A sheet of InP (P4/nmm) (4 layers) was studied in PBE+D3, where its work function φ equals 5.62 eV. As measured, InP (zincblende, F-43m) has a work function of 4.65 eV (5e+15 carriers per cm³, 300 K, n-type, photoemission).

the Cu2Sb-type AlGeMn (100) surface (3.9 Å film) was studied in LDA, where its work function φ equals 4.37 eV.

Within PBE, a Ca dopant on a Na site in sulfohalite (ClFNa6O8S2) (1 in 12) (remark: doubtful) is found to have a net magnetic moment of the simulation cell (spin only) of 0.192 Bohr magnetons and a largest on-site spin moment of 0.042 Bohr magnetons.

Within MS2, GeH (P-3m1) is found to have a hole effective mass (harmonic mean over directions) of 0.159 m_e.